{"formula": "orthorhombic Nb2AsP", "sg": "Imm2", "xc": "PET-OMAD-S (machine-learned potential)", "isotropic shear modulus μ (Hill approximation) [GPa]": 84.78, "VRH Young's modulus [GPa]": 217.4}
{"formula": "Sc2YGaN4", "sg": "Pmmm", "case": "Si substituting for N (next to 2 Ga, 2 Sc and 2 Y), 1 in 16", "xc": "DFT-PBEsol", "remark": "doubtful", "net spin magnetisation per cell [μB]": 0.343, "maximum site-projected spin moment [μB]": 0.032}